[HSE] HfZr2 intermetallic (P6/mmm, #191), (10-10) facet, 8.6 Å thick film: vacuum work function = 3.17 eV
[HSE] tantalum hydride (TaH2), (111)-oriented film, slab thickness of about 10 Å: vacuum work function = 4.05 eV
[GGA-PBEsol] Zr4Sb2AsP (P-3m1, #164), (11-20) facet, 5.7 Å thick film: vacuum work function = 4.09 eV
[HSE12] CrIr5 intermetallic (Cmmm, #65), (010) facet, 5.7 Å thick film: vacuum work function = 5.36 eV